First-principles data

formula	system	theory	remark	total electron impact ionisation cross-section at 12 eV [Å²]	total electron impact ionisation cross-section at 15 eV [Å²]	total electron impact ionisation cross-section at 20 eV [Å²]	total electron impact ionisation cross-section at 30 eV [Å²]	total electron impact ionisation cross-section at 50 eV [Å²]	total electron impact ionisation cross-section at 70 eV [Å²]
gaseous ZrF4(C2H4)	name: (ethylene)tetrafluorozirconium	binary-encounter-Bethe (BEB) theory on G0W0 levels//ωB97X-D3(BJ)	not checked against measurements	0.0141	0.357	2.74	6.97	11.2	12.9